DFT results

When Y2RhSbO7 (Imma, no. 74) (T/K = 600) is calculated with r2SCAN meta-GGA, the third- to second-order force ratio F3/F2 in percent at classical thermal displacements is 19, the percent 4-phonon contribution to τ⁻¹ of heat-carrying phonons is 12 and the percentage of κ_lat carried by phonon coherences is 17.
We ran r2SCAN meta-GGA on Ca3Cu2Zn2As4 (P-3m1, no. 164) (T/K = 300) and found that its third- to second-order force ratio F3/F2 in percent at classical thermal displacements is 22, its percent 4-phonon contribution to τ⁻¹ of heat-carrying phonons is 7 and its percentage of κ_lat carried by phonon coherences is 4.
When CoSn(BO3)2 (R-3) (at 300 K) is calculated with r2SCAN+U, the third- to second-order force ratio F3/F2 in percent at classical thermal displacements is 13, the percent 4-phonon contribution to τ⁻¹ of heat-carrying phonons is 4 and the percentage of κ_lat carried by phonon coherences is 2.
We ran r2SCAN meta-GGA on Ca3PbH2 (Cmcm, no. 63) (T/K = 300) and found that its third- to second-order force ratio F3/F2 in percent at classical thermal displacements is 20, its percent 4-phonon contribution to τ⁻¹ of heat-carrying phonons is 9 and its percentage of κ_lat carried by phonon coherences is 7.
When Sr6Se5S (C2/m) (at 300 K) is calculated with r2SCAN+rVV10, the third- to second-order force ratio F3/F2 in percent at classical thermal displacements is 18 and the percent 4-phonon contribution to τ⁻¹ of heat-carrying phonons is 11.
We ran r2SCAN meta-GGA on Ba2Pd(PO4)2 (C2/m, no. 12) (T/K = 300) and found that its third- to second-order force ratio F3/F2 in percent at classical thermal displacements is 14, its percent 4-phonon contribution to τ⁻¹ of heat-carrying phonons is 11 and its percentage of κ_lat carried by phonon coherences is 4.
When Ag3VSe3S (R3m, no. 160) (T/K = 300) is calculated with r2SCAN+rVV10, the third- to second-order force ratio F3/F2 in percent at classical thermal displacements is 22, the percent 4-phonon contribution to τ⁻¹ of heat-carrying phonons is 45 and the percentage of κ_lat carried by phonon coherences is 7.
We ran r2SCAN+rVV10 on ordered Ba0.5Sr0.5S (R-3m, no. 166) (T/K = 600) and found that its third- to second-order force ratio F3/F2 in percent at classical thermal displacements is 26, its percent 4-phonon contribution to τ⁻¹ of heat-carrying phonons is 13 and its percentage of κ_lat carried by phonon coherences is 4.
We ran r2SCAN+rVV10 on Ba6IrP2Br3 (C2/m) (at 300 K) and found that its third- to second-order force ratio F3/F2 in percent at classical thermal displacements is 20, its percent 4-phonon contribution to τ⁻¹ of heat-carrying phonons is 15 and its percentage of κ_lat carried by phonon coherences is 9.
We ran r2SCAN meta-GGA on Cu3VTe3Se (R3m, no. 160) (T/K = 600) and found that its third- to second-order force ratio F3/F2 in percent at classical thermal displacements is 28, its percent 4-phonon contribution to τ⁻¹ of heat-carrying phonons is 18 and its percentage of κ_lat carried by phonon coherences is 3.
We ran r2SCAN+rVV10 on Ag2MgGeTe4 (I-42m, no. 121) (T/K = 300) and found that its third- to second-order force ratio F3/F2 in percent at classical thermal displacements is 23, its percent 4-phonon contribution to τ⁻¹ of heat-carrying phonons is 29 and its percentage of κ_lat carried by phonon coherences is 12.
We ran r2SCAN meta-GGA on CaCuO2 (P4/mmm, no. 123) (T/K = 600) and found that its third- to second-order force ratio F3/F2 in percent at classical thermal displacements is 25, its percent 4-phonon contribution to τ⁻¹ of heat-carrying phonons is 23 and its percentage of κ_lat carried by phonon coherences is 10.
When LaY3S6 (P21/m) (at 300 K) is calculated with r2SCAN meta-GGA, the third- to second-order force ratio F3/F2 in percent at classical thermal displacements is 17, the percent 4-phonon contribution to τ⁻¹ of heat-carrying phonons is 4 and the percentage of κ_lat carried by phonon coherences is 7.
When BaC4O4 (I4/mcm, no. 140) (T/K = 300) is calculated with r2SCAN meta-GGA, the third- to second-order force ratio F3/F2 in percent at classical thermal displacements is 13, the percent 4-phonon contribution to τ⁻¹ of heat-carrying phonons is 14 and the percentage of κ_lat carried by phonon coherences is 5.
We ran r2SCAN+U on Y2MoO5 (Pnma, no. 62) (T/K = 300) and found that its third- to second-order force ratio F3/F2 in percent at classical thermal displacements is 12, its percent 4-phonon contribution to τ⁻¹ of heat-carrying phonons is 3 and its percentage of κ_lat carried by phonon coherences is 7.
When Ca2HoTaO6 (P2_1/c, no. 14) (T/K = 600) is calculated with r2SCAN meta-GGA, the third- to second-order force ratio F3/F2 in percent at classical thermal displacements is 22, the percent 4-phonon contribution to τ⁻¹ of heat-carrying phonons is 24 and the percentage of κ_lat carried by phonon coherences is 41.